LaYNi2C4 in Pmm2, orthorhombic (2 + 2 superlattice) was studied in PBE, where its density equals 6.200 g/cm3, its mean nearest-neighbour distance equals 1.856 Å, its lattice parameter a equals 3.801 Å, its unit-cell parameter b equals 4.551 Å, its c equals 12.18 Å and its average distance between La and its 14 nearest neighbours equals 2.890 Å.